Calculated properties

At the DFT-HSE06 level, a vacancy of O next to a vacancy of O in monoclinic HfO2 (P21/c) (in its lowest form at each charge) (remark: its two charges lie on unlike sites or axes; not checked against measurements) shows a transition level above valence band (0/-1) of 4.91 eV, a pressure coefficient of the transition level's height above the valence band (0/-1) of -1 meV/GPa and a pressure coefficient of the transition level's depth below the conduction band (0/-1) of 1 meV/GPa. According to HISS, Cl on C's site in 4H-SiC (P63mc) (on the hexagonal site of C, net spin 0 μB at charge +1 and 1 μB at charge 0) (remark: the spin is unsure; this method missed its lab check) has a transition level above valence band (+1/0) of 2.87 eV and a transition level below conduction band (+1/0) of 0.81 eV. At the r2SCAN+rVV10 + spin-orbit coupling level, O_S substitutional impurity in unsupported 2D penta-PdS₂ (remark: such values missed their lab check) shows a transition level above valence band (0/-1) of 1.77 eV, a transition level below conduction band (0/-1) of -0.36 eV and a transition level relative to the vacuum level (0/-1) of -3.97 eV. At the r2SCAN+rVV10 + spin-orbit coupling level, Ge_P in free-standing monolayer phosphorene (remark: such values missed their lab check) shows a transition level above valence band (0/-1) of 0.58 eV, a transition level below conduction band (0/-1) of 0.45 eV and a transition level relative to the vacuum level (0/-1) of -4.61 eV. At the r2SCAN+rVV10 with HSE06 band edges level, the point defect Crᵢ in As₂Se₃ (C2/m, #12) (remark: a lower state may be missing; less sure for a partly filled d or f shell; this method missed its lab check) shows a transition level above valence band (+3/+2) of 0.37 eV, a transition level below conduction band (+3/+2) of 0.69 eV, a transition level above valence band (+2/0) of 0.75 eV and a transition level below conduction band (+2/0) of 0.31 eV. According to r2SCAN+rVV10, isolated Ni adatom on an unsupported 1T-HfSe₂ monolayer (remark: depends on the cell's size; the same atoms are lower as another defect; such values missed their lab check) has a transition level above valence band (+2/+1) of -0.34 eV, a transition level below conduction band (+2/+1) of 1.29 eV and a transition level relative to the vacuum level (+2/+1) of -6.24 eV. According to dielectric-dependent range-separated hybrid r2SCAN, substitutional Bi on the Sn site in freestanding 1T-SnS₂ monolayer (remark: such values missed their lab check) has a transition level above valence band (+1/0) of 1.09 eV, a transition level below conduction band (+1/0) of 2.49 eV, a transition level relative to the vacuum level (+1/0) of -6.93 eV, a transition level above valence band (0/-1) of 1.89 eV, a transition level below conduction band (0/-1) of 1.69 eV and a transition level relative to the vacuum level (0/-1) of -6.13 eV. At the DFT-HSE06 level, the point defect Wᵢ in tetragonal PbTiO₃ (remark: a lower state may be missing; spin-orbit coupling matters here, and is left out; less sure for a partly filled d or f shell; the host's gap is unsure; the guest may have taken a host atom's site; this method missed its lab check) shows a transition level above valence band (+5/+3) of 1.93 eV and a transition level below conduction band (+5/+3) of 1.21 eV.